{"compound": "Mo2C", "space_group": "Pbcn", "system": "H migration by the interstitial mechanism, no tunneling, in the fastest direction, along [001], under 1 bar of H2, as if the solution stayed dilute and no compound formed", "method": "PBEsol + harmonic transition-state theory on rescaled r2SCAN geometries and vibrations", "remark": "not checked against measurements", "log10 permeability in atoms/(m·s) at 100 °C": 10.4, "log10 permeability in atoms/(m·s) at 400 °C": 14.3, "log10 permeability in atoms/(m·s) at 800 °C": 16.0}
{"compound": "Al2O3-covered, indium-terminated InP(001)", "system": "O atom (bonded to 2 Al at 1.72 to 1.81 Å with an angle of 137°; 2.7 Å into the amorphous Al2O3 from the interface) in a stack", "method": "hybrid DFT (HSE06)", "remark": "one small model of the interface", "IAO-derived net atomic charge q(O) in the ground state [e]": -0.94}